Calculated properties

Crystal	Symmetry	System	Functional	Calculated smallest direct gap [eV]
cubic ScGaO3	Pm-3m, cubic	-	DFT-r2SCAN	2.445
orthorhombic Si2GeO6	C222, orthorhombic	ε_biax = -1.5% in the (100) plane	DFT-PBEsol	4.589